## LaPdAuIn (space group R3m), (112̄0) surface, 7.1 Å film
hybrid DFT (HSE06) results
remark: doubtful: it includes the strain energy of another functional's geometry
surface energy σ: 0.93 J m-2